Calculated properties

At the DFT (r2SCAN) level, PbBiO2F (P21/m) shows a formation energy of -1.66 eV per atom.

According to DFT (r2SCAN), Nb5Ir13Pd2 (P4/mmm) has a formation energy of -0.62 eV per atom.

According to DFT (PBE), magnesium sulfide (Pm-3n) has a formation energy of -1.36 eV per atom. In the lab, MgS (Fm-3m) shows a formation enthalpy of -346 kJ/mol (298.15 K).

According to r2SCAN+U+rVV10, vanadium monoxide (Cmcm) has a formation energy of -2.11 eV per atom. As measured, VO (cubic, Fm-3m) has a formation enthalpy of -432 kJ/mol, or -2.24 eV/atom.

According to r2SCANh, HfNH (F-43m) has a formation energy of -1.35 eV per atom.

According to r2SCAN+U, Li2Ni3SnO8 (C2/m) has a formation energy of -1.43 eV per atom.

At the r2SCAN+rVV10 level, Cr2H3(NH2)3 (R3m) shows a formation energy of -0.30 eV per atom.

According to DFT (PBE), Cs3GaICl5 (F-43m) has a formation energy of -1.61 eV per atom.

At the r2SCAN+rVV10 level, Cu2GaAlS4 (I-4) shows a formation energy of -0.84 eV per atom.

At the DFT (PBE) level, Mg3Au2In2 (I4/mmm) shows a formation energy of -0.37 eV per atom.

According to r2SCAN+rVV10, FeNbTe3 (P21/m) has a formation energy of -0.36 eV per atom.

At the r2SCAN+rVV10 level, NaSrBi (Pnma) shows a formation energy of -0.91 eV per atom.

At the DFT (r2SCAN) level, Rh5B2 (C2/c) shows a formation energy of -0.23 eV per atom.

At the r2SCAN+U+rVV10 level, Rb2MnBr5 (P4/mmm) shows a formation energy of -1.46 eV per atom.

At the r2SCAN+rVV10 level, Pd2Se3Cl (P-1) shows a formation energy of -0.41 eV per atom.

According to DFT (r2SCAN), GdAg4Si2 (Cmmm) has a formation energy of -0.27 eV per atom.

According to DFT (r2SCAN), FeCoAs2 (Pmc21) has a formation energy of -0.13 eV per atom.

According to r2SCAN+rVV10, ThSbTe (P4/nmm) has a formation energy of -1.23 eV per atom.

According to DFT (r2SCAN), CuSi2P3 (Cc) has a formation energy of -0.27 eV per atom.

According to DFT (r2SCAN), Cs2Ti2As2O (C2/m) has a formation energy of -1.35 eV per atom.

According to DFT (r2SCAN), MgIn2Se2S2 (R-3m) has a formation energy of -1.00 eV per atom.

According to r2SCAN+rVV10, KFe2TaSe4 (Cm) has a formation energy of -0.73 eV per atom.

According to DFT (r2SCAN), SrCaCu (P21/m) has a formation energy of 0.06 eV per atom.

According to r2SCAN+rVV10, Be3CrO5H (P-3m1) has a formation energy of -2.56 eV per atom.

At the r2SCAN+rVV10 level, BaOsNbO6 (P312) shows a formation energy of -2.37 eV per atom.

According to r2SCAN+U, MnFeO3 (Cc) has a formation energy of -1.83 eV per atom.

According to DFT (PBE), NaCaBi (Pnma) has a formation energy of -0.68 eV per atom.

According to hybrid DFT (HSE06), anhydrite (calcium sulfate) has a formation energy of -2.29 eV per atom. Experimentally, it has a formation enthalpy of -1434.1 kJ/mol (insoluble form, 298 K).

At the DFT (r2SCAN) level, PaTl3 (Pm-3m) shows a formation energy of 0.00 eV per atom.

At the r2SCAN+rVV10 level, CaY2ThTe6 (Pmc21) shows a formation energy of -1.62 eV per atom.

At the DFT (r2SCAN) level, K3LaBi2 (Ibam) shows a formation energy of -0.71 eV per atom.

According to DFT (PBE), potassium tetrafluoromanganate(III) (P-1) has a formation energy of -2.62 eV per atom.